DFT results

1. copper(II) oxide (CuO) (P4₂/mmc), -2.4% uniaxial strain parallel to [001]: r2SCAN lattice parameter a 2.925 angstrom, cell parameter along the c axis 5.003 angstrom, mass per unit volume 6.172 g cm⁻³, nearest-neighbor distance averaged over all atoms 1.924 angstrom, minimum first-shell coordination distance d_min of O 1.924 angstrom, distance from O to its farthest first-shell neighbor 1.924 angstrom [measured: unstrained CuO (tenorite, C2/c): density 6.4 g/cm³]
2. NiCuAg₈ (Cmmm), under biaxial strain of -3% in the (001) plane: r2SCAN lattice parameter a 3.926 angstrom, lattice constant b 18.99 angstrom, cell parameter along the c axis 4.190 angstrom, mass per unit volume 10.48 g cm⁻³, nearest-neighbor distance averaged over all atoms 2.686 angstrom, minimum first-shell coordination distance d_min of Cu 2.591 angstrom
3. Al₃GaN₄ (Cm): r2SCAN lattice parameter a 11.44 angstrom, lattice constant b 3.125 angstrom, cell parameter along the c axis 5.410 angstrom, mass per unit volume 4.029 g cm⁻³, nearest-neighbor distance averaged over all atoms 1.894 angstrom, conventional unit cell angle β 118.2 deg
4. CdCo₂Ge₂ (C2/m): r2SCAN lattice parameter a 7.417 angstrom, lattice constant b 4.286 angstrom, cell parameter along the c axis 4.663 angstrom, mass per unit volume 8.412 g cm⁻³, nearest-neighbor distance averaged over all atoms 2.367 angstrom, mean interatomic distance between cadmium and its 6 nearest neighbouring atoms 2.583 angstrom
5. Ni₃Ta (P6₃/mmc): r2SCAN lattice parameter a 5.089 angstrom, cell parameter along the c axis 4.273 angstrom, mass per unit volume 12.37 g cm⁻³, nearest-neighbor distance averaged over all atoms 2.500 angstrom
6. ZrSeTe (C2/m): r2SCAN+rVV10 lattice parameter a 14.50 angstrom, lattice constant b 3.895 angstrom, cell parameter along the c axis 6.733 angstrom, mass per unit volume 5.769 g cm⁻³, nearest-neighbor distance averaged over all atoms 2.756 angstrom, conventional unit cell angle β 115.6 deg
7. Cu₄Sr₃BaSb₄ (C2/m): r2SCAN lattice parameter a 19.78 angstrom, lattice constant b 4.532 angstrom, cell parameter along the c axis 7.848 angstrom, mass per unit volume 5.871 g cm⁻³, nearest-neighbor distance averaged over all atoms 2.886 angstrom, conventional unit cell angle β 113.4 deg
8. selenium disulfide (SeS₂) (C2): r2SCAN+D3(BJ) lattice parameter a 7.733 angstrom, lattice constant b 4.321 angstrom, cell parameter along the c axis 4.604 angstrom, mass per unit volume 3.089 g cm⁻³, nearest-neighbor distance averaged over all atoms 2.116 angstrom, mean interatomic distance between selenium and its 2 nearest neighbouring atoms 2.236 angstrom